Calculations on Ta,N-codoped polar orthorhombic HfO2 (Pca2₁) with Ta on 6.25% of cation sites and N on 3.12% of anion sites (zero stress, single Hf30Ta2O62N2 SQS, single domain, axis 1 ∥ long axis, axis 3 ∥ P (fluorite reference)) with DFT-PBEsol (remark: not checked against measurements) yield a piezoelectric tensor element e33 of -1.28 C m⁻², a piezoelectric tensor element e31 of -1.75 C m⁻², a piezoelectric tensor element e32 of -1.50 C m⁻², a piezoelectric tensor element e15 of -0.30 C m⁻² and a piezoelectric tensor element e24 of 0.73 C m⁻².
With r2SCAN+rVV10, we obtain for Hf0.5Zr0.5O2 (polar orthorhombic Pca2₁) doped with Al on 18.8% of the cation sublattice and charge-balanced by vacancies on 4.69% of O sites (zero stress, single Hf13Zr13Al6O61 SQS, single domain, axis 1 ∥ long axis, axis 3 ∥ P (fluorite reference)) (remark: not checked against measurements) a piezoelectric tensor element e33 of -1.42 C m⁻², a piezoelectric tensor element e31 of -0.72 C m⁻², a piezoelectric tensor element e32 of -0.91 C m⁻², a piezoelectric tensor element e15 of 0.00 C m⁻² and a piezoelectric tensor element e24 of 0.43 C m⁻².
Calculations on wurtzite AlN with 33.3% Lu on the cation sublattice ((0001) film, +2% epitaxial strain, one Al32Lu16N48 SQS supercell, single-domain state) with DFT (LDA) (remark: not checked against measurements) yield a piezoelectric tensor element e33 of 2.96 C m⁻², a piezoelectric tensor element e31 of -0.77 C m⁻², a piezoelectric tensor element e15 of -0.19 C m⁻² and a substrate-clamped piezoelectric coefficient (e31,f) of -2.83 C m⁻².
Calculations on HfO2 in the polar orthorhombic Pca2_1 phase ((001)-oriented film, ε = 0% (biaxial), monodomain, x1 along the long cell axis, x3 along P referenced to fluorite) with DFT-r2SCAN (remark: not checked against measurements) yield a piezoelectric tensor element e33 of -1.28 C m⁻², a piezoelectric tensor element e31 of -1.81 C m⁻², a piezoelectric tensor element e32 of -1.45 C m⁻², a piezoelectric tensor element e15 of -0.29 C m⁻² and a piezoelectric tensor element e24 of 0.63 C m⁻².
Calculations on wurtzite GaN co-doped with Mg (4.17% of cation sites) and Sn (4.17% of cation sites) (σ = 0, monodomain, single SQS configuration, Ga44Mg2Sn2N48) with DFT (LDA) (remark: not checked against measurements) yield a piezoelectric tensor element e33 of 0.89 C m⁻², a piezoelectric tensor element e31 of -0.49 C m⁻², a piezoelectric tensor element e15 of -0.34 C m⁻² and a substrate-clamped piezoelectric coefficient (e31,f) of -0.72 C m⁻².
With r2SCAN+rVV10, we obtain for the polar Pca2₁ phase of Hf0.5Zr0.5O2 with 6.25 cat.% Ga and 6.25 cat.% Ta (zero stress, single Hf14Zr14Ga2Ta2O64 SQS, single domain, axis 1 ∥ long axis, axis 3 ∥ P (fluorite reference)) (remark: not checked against measurements) a piezoelectric tensor element e33 of -1.67 C m⁻², a piezoelectric tensor element e31 of -2.30 C m⁻², a piezoelectric tensor element e32 of -1.83 C m⁻², a piezoelectric tensor element e15 of -0.35 C m⁻² and a piezoelectric tensor element e24 of 0.76 C m⁻².
Calculations on ZrO2 (polar orthorhombic Pca2₁) doped with Sc on 6.25% of the cation sublattice and charge-balanced by vacancies on 1.56% of O sites (single-domain (001) epitaxial film at -3% in-plane biaxial strain, single Zr30Sc2O63 SQS, 1 ∥ long axis, 3 ∥ polarization defined relative to the fluorite phase) with DFT (LDA) (remark: not checked against measurements; functionals disagree widely) yield a piezoelectric tensor element e33 of -0.56 C m⁻².
Calculations on Hf0.5Zr0.5O2 in the polar orthorhombic Pca2_1 phase (single-domain (111) epitaxial film at 0% in-plane biaxial strain, single Hf16Zr16O64 SQS, 1 ∥ long axis, 3 ∥ polarization defined relative to the fluorite phase) with DFT-r2SCAN (remark: not checked against measurements) yield a piezoelectric tensor element e33 of -1.37 C m⁻², a piezoelectric tensor element e31 of -1.86 C m⁻², a piezoelectric tensor element e32 of -1.65 C m⁻², a piezoelectric tensor element e15 of -0.29 C m⁻² and a piezoelectric tensor element e24 of 0.68 C m⁻².
With DFT-PBEsol, we obtain for wurtzite AlN with 20.8% Sc on the cation sublattice (σ = 0, monodomain, single SQS configuration, Al38Sc10N48) a piezoelectric tensor element e33 of 2.16 C m⁻², a piezoelectric tensor element e31 of -0.72 C m⁻², a piezoelectric tensor element e15 of -0.30 C m⁻² and a substrate-clamped piezoelectric coefficient (e31,f) of -1.81 C m⁻².
With DFT-HSE06, we obtain for Sc-doped wurtzite AlN with Sc on 16.7% of cation sites, confined to alternate (0001) planes (no external stress, supercell composition Al40Sc8N48, one polar domain) a piezoelectric tensor element e33 of 1.84 C m⁻², a piezoelectric tensor element e31 of -0.64 C m⁻², a piezoelectric tensor element e15 of -0.30 C m⁻² and a substrate-clamped piezoelectric coefficient (e31,f) of -1.40 C m⁻².
With DFT-r2SCAN, we obtain for HfO2 (polar orthorhombic Pca2₁) doped with Al on 6.25% of the cation sublattice and charge-balanced by vacancies on 1.56% of O sites (zero stress, single Hf30Al2O63 SQS, single domain, axis 1 ∥ long axis, axis 3 ∥ P (fluorite reference)) (remark: not checked against measurements) a piezoelectric tensor element e33 of -1.22 C m⁻², a piezoelectric tensor element e31 of -2.00 C m⁻², a piezoelectric tensor element e32 of -1.49 C m⁻², a piezoelectric tensor element e15 of -0.36 C m⁻² and a piezoelectric tensor element e24 of 0.85 C m⁻².
With DFT-r2SCAN, we obtain for polar orthorhombic (Pca21) ZrO2 with Yb on 12.5% of the cation sites and compensating vacancies on 3.12% of the O sites (stress-free, one quasi-random Zr28Yb4O62 cell, single domain, axis 1 the long one and 3 along the polarization as counted from fluorite) (remark: not checked against measurements; functionals disagree widely) a piezoelectric tensor element e33 of -0.30 C m⁻².
Calculations on wurtzite ZnO with Be on 8.33% of the cation sites ((0001) film at -2% biaxial strain, one quasi-random Zn44Be4O48 cell, single domain) with r2SCAN+rVV10 (remark: not checked against measurements) yield a piezoelectric tensor element e33 of 1.04 C m⁻², a piezoelectric tensor element e31 of -0.79 C m⁻², a piezoelectric tensor element e15 of -0.60 C m⁻² and a substrate-clamped piezoelectric coefficient (e31,f) of -1.27 C m⁻².
With DFT-PBEsol, we obtain for wurtzite AlN co-doped with Zn (8.33% of cation sites) and Hf (8.33% of cation sites) ((0001) film, +3% epitaxial strain, one Al40Zn4Hf4N48 SQS supercell, single-domain state) (remark: not checked against measurements) a piezoelectric tensor element e33 of 2.70 C m⁻², a piezoelectric tensor element e31 of -0.54 C m⁻², a piezoelectric tensor element e15 of -0.14 C m⁻² and a substrate-clamped piezoelectric coefficient (e31,f) of -1.96 C m⁻².
With DFT-PBEsol, we obtain for wurtzite AlN with 33.3% Sc on the cation sublattice ((0001) film, +1% epitaxial strain, one Al32Sc16N48 SQS supercell, single-domain state) (remark: not checked against measurements) a piezoelectric tensor element e33 of 3.13 C m⁻², a piezoelectric tensor element e31 of -0.78 C m⁻², a piezoelectric tensor element e15 of -0.18 C m⁻² and a substrate-clamped piezoelectric coefficient (e31,f) of -3.36 C m⁻².
With DFT-PBEsol, we obtain for wurtzite Al0.67Sc0.33N with 4.17% Y on the cation sublattice (σ = 0, monodomain, single SQS configuration, Al30Sc16Y2N48) (remark: not checked against measurements) a piezoelectric tensor element e33 of 2.82 C m⁻², a piezoelectric tensor element e31 of -0.79 C m⁻², a piezoelectric tensor element e15 of -0.25 C m⁻² and a substrate-clamped piezoelectric coefficient (e31,f) of -2.94 C m⁻².
Calculations on Gd–Ge co-doped polar o-phase HfO2 (Pca2_1) with Gd on 12.5% and Ge on 6.25% of cation sites, compensated by vacancies on 3.12% of O sites (zero stress, single Hf26Gd4Ge2O62 SQS, single domain, axis 1 ∥ long axis, axis 3 ∥ P (fluorite reference)) with DFT-PBEsol (remark: not checked against measurements) yield a piezoelectric tensor element e33 of -0.67 C m⁻², a piezoelectric tensor element e31 of -0.14 C m⁻², a piezoelectric tensor element e32 of -0.75 C m⁻², a piezoelectric tensor element e15 of 0.35 C m⁻² and a piezoelectric tensor element e24 of 0.99 C m⁻².
With r2SCAN+rVV10, we obtain for wurtzite GaN with B on 16.7% of the cation sites ((0001) film at +2% biaxial strain, one quasi-random Ga40B8N48 cell, single domain) (remark: not checked against measurements) a piezoelectric tensor element e33 of 0.95 C m⁻², a piezoelectric tensor element e31 of -0.09 C m⁻², a piezoelectric tensor element e15 of -0.08 C m⁻² and a substrate-clamped piezoelectric coefficient (e31,f) of -0.31 C m⁻².
Calculations on wurtzite GaN co-doped with Sr (4.17% of cation sites) and Sn (4.17% of cation sites) (σ = 0, monodomain, single SQS configuration, Ga44Sr2Sn2N48) with r2SCAN+rVV10 (remark: not checked against measurements) yield a piezoelectric tensor element e33 of 0.84 C m⁻², a piezoelectric tensor element e31 of -0.43 C m⁻², a piezoelectric tensor element e15 of -0.34 C m⁻² and a substrate-clamped piezoelectric coefficient (e31,f) of -0.67 C m⁻².
With r2SCAN+rVV10, we obtain for wurtzite AlN with Zn on 8.33% of the cation sites and Si on 8.33% of the cation sites ((0001) film at -2% biaxial strain, one quasi-random Al40Zn4Si4N48 cell, single domain) (remark: not checked against measurements) a piezoelectric tensor element e33 of 1.06 C m⁻², a piezoelectric tensor element e31 of -0.70 C m⁻², a piezoelectric tensor element e15 of -0.46 C m⁻² and a substrate-clamped piezoelectric coefficient (e31,f) of -0.97 C m⁻².
With DFT-r2SCAN, we obtain for Hf0.5Zr0.5O2:Ti (Pca2₁, Ti on 6.25% of cation sites) (zero stress, single Hf15Zr15Ti2O64 SQS, single domain, axis 1 ∥ long axis, axis 3 ∥ P (fluorite reference)) (remark: not checked against measurements) a piezoelectric tensor element e33 of -1.84 C m⁻², a piezoelectric tensor element e31 of -3.09 C m⁻², a piezoelectric tensor element e32 of -2.24 C m⁻², a piezoelectric tensor element e15 of -0.56 C m⁻² and a piezoelectric tensor element e24 of 0.61 C m⁻².
Calculations on the polar Pca2₁ phase of Hf0.5Zr0.5O2 with 6.25 cat.% Lu and 6.25 cat.% Ta (zero stress, single Hf14Zr14Lu2Ta2O64 SQS, single domain, axis 1 ∥ long axis, axis 3 ∥ P (fluorite reference)) with DFT-r2SCAN (remark: not checked against measurements) yield a piezoelectric tensor element e33 of -1.36 C m⁻², a piezoelectric tensor element e31 of -1.98 C m⁻², a piezoelectric tensor element e32 of -1.63 C m⁻², a piezoelectric tensor element e15 of -0.31 C m⁻² and a piezoelectric tensor element e24 of 0.69 C m⁻².
With r2SCAN+rVV10, we obtain for wurtzite Al0.75Sc0.25N with 16.7% Y on the cation sublattice ((0001) film, -2% epitaxial strain, one Al28Sc12Y8N48 SQS supercell, single-domain state) (remark: not checked against measurements) a piezoelectric tensor element e33 of 2.00 C m⁻², a piezoelectric tensor element e31 of -0.79 C m⁻², a piezoelectric tensor element e15 of -0.48 C m⁻² and a substrate-clamped piezoelectric coefficient (e31,f) of -1.95 C m⁻².
Calculations on wurtzite GaN co-doped with Ca (33.3% of cation sites) and Nb (16.7% of cation sites) (σ = 0, monodomain, single SQS configuration, Ga24Ca16Nb8N48) with DFT (LDA) (remark: not checked against measurements; functionals disagree widely) yield a piezoelectric tensor element e33 of 1.88 C m⁻².
With DFT-PBEsol, we obtain for wurtzite Al0.67Sc0.33N with 8.33% Ga on the cation sublattice ((0001) film, +3% epitaxial strain, one Al28Sc16Ga4N48 SQS supercell, single-domain state) (remark: not checked against measurements) a piezoelectric tensor element e33 of 3.97 C m⁻², a piezoelectric tensor element e31 of -0.76 C m⁻², a piezoelectric tensor element e15 of -0.09 C m⁻² and a substrate-clamped piezoelectric coefficient (e31,f) of -4.97 C m⁻².
Calculations on the polar Pca2₁ phase of Hf0.5Zr0.5O2 with 6.25 cat.% Sc and 3.12 cat.% W (zero stress, single Zr15Hf14Sc2WO64 SQS, single domain, axis 1 ∥ long axis, axis 3 ∥ P (fluorite reference)) with DFT-HSE06 (remark: not checked against measurements) yield a piezoelectric tensor element e33 of -1.48 C m⁻², a piezoelectric tensor element e31 of -2.40 C m⁻², a piezoelectric tensor element e32 of -1.72 C m⁻², a piezoelectric tensor element e15 of -0.40 C m⁻² and a piezoelectric tensor element e24 of 0.55 C m⁻².
Calculations on wurtzite AlN with Sc on 25% of the cation sites ((0001) film at -1% biaxial strain, one quasi-random Al36Sc12N48 cell, single domain) with DFT (LDA) (remark: not checked against measurements) yield a piezoelectric tensor element e33 of 2.15 C m⁻², a piezoelectric tensor element e31 of -0.80 C m⁻², a piezoelectric tensor element e15 of -0.36 C m⁻² and a substrate-clamped piezoelectric coefficient (e31,f) of -1.96 C m⁻².
With DFT-PBEsol, we obtain for wurtzite Al0.67Sc0.33N co-doped with Ca (4.17% of cation sites) and Si (4.17% of cation sites) (σ = 0, monodomain, single SQS configuration, Al28Sc16Si2Ca2N48) (remark: not checked against measurements) a piezoelectric tensor element e33 of 2.49 C m⁻², a piezoelectric tensor element e31 of -0.68 C m⁻², a piezoelectric tensor element e15 of -0.29 C m⁻² and a substrate-clamped piezoelectric coefficient (e31,f) of -2.41 C m⁻².
Calculations on the wurtzite polymorph of GaN ((0001) film, equibiaxial in-plane strain +1%, uniformly polarized single domain) with r2SCAN+rVV10 (remark: not checked against measurements) yield a piezoelectric tensor element e33 of 0.90 C m⁻², a piezoelectric tensor element e31 of -0.34 C m⁻², a piezoelectric tensor element e15 of -0.26 C m⁻² and a substrate-clamped piezoelectric coefficient (e31,f) of -0.57 C m⁻².
With DFT-PBEsol, we obtain for ZrO2:Ti (Pca2₁, Ti on 9.38% of cation sites) (zero stress, single Zr29Ti3O64 SQS, single domain, axis 1 ∥ long axis, axis 3 ∥ P (fluorite reference)) (remark: not checked against measurements) a piezoelectric tensor element e33 of -2.61 C m⁻², a piezoelectric tensor element e31 of -3.68 C m⁻², a piezoelectric tensor element e32 of -2.97 C m⁻², a piezoelectric tensor element e15 of -0.54 C m⁻² and a piezoelectric tensor element e24 of 0.63 C m⁻².
Calculations on wurtzite GaN with 8.33% La on the cation sublattice ((0001) film, +3% epitaxial strain, one Ga44La4N48 SQS supercell, single-domain state) with DFT (LDA) (remark: not checked against measurements) yield a piezoelectric tensor element e33 of 1.36 C m⁻², a piezoelectric tensor element e31 of -0.24 C m⁻², a piezoelectric tensor element e15 of -0.21 C m⁻² and a substrate-clamped piezoelectric coefficient (e31,f) of -0.66 C m⁻².
Calculations on polar o-ZrO2 (Pca2_1) with a cation sublattice that is 12.5% Nb and 3.12% vacant, the vacancies compensating the Nb (zero stress, single Zr27Nb4O64 SQS, single domain, axis 1 ∥ long axis, axis 3 ∥ P (fluorite reference)) with DFT-HSE06 (remark: not checked against measurements) yield a piezoelectric tensor element e33 of -1.92 C m⁻², a piezoelectric tensor element e31 of -3.86 C m⁻², a piezoelectric tensor element e32 of -2.61 C m⁻², a piezoelectric tensor element e15 of -0.54 C m⁻² and a piezoelectric tensor element e24 of 0.42 C m⁻².